Computed values

one P atom on free-standing monolayer h-BN with a single N vacancy (the relaxed defect's two sides differ, and one is called the upper) was studied in r2SCAN+rVV10 (remark: only between two bound sites, not for getting free; leaving the opening costs more), where its zero-point correction to the barrier to pass through the sheet from where it lands (from above) equals 0.01 eV. a single B atom on a freestanding h-BN monolayer with one N vacancy (the relaxed defect's two sides differ, and one is called the upper) was studied in r2SCAN+rVV10 (remark: only between two bound sites, not for getting free; leaving the opening costs more; changing places with one of the sheet's atoms may be far easier), where its zero-point correction to the barrier to pass through the sheet from where it lands (from above) equals -0.02 eV. Within r2SCAN+rVV10, an isolated chlorine atom on freestanding graphene with a one-ring, six-atom nanopore whose 6 rim carbons are replaced by nitrogen is found to have a zero-point correction to the barrier to pass through the sheet from where it lands of 0.00 eV. Within r2SCAN+rVV10, a single C atom on a freestanding h-BN monolayer with one B vacancy (remark: only between two bound sites, not for getting free) is found to have a zero-point correction to the barrier to pass through the sheet from where it lands of -0.02 eV.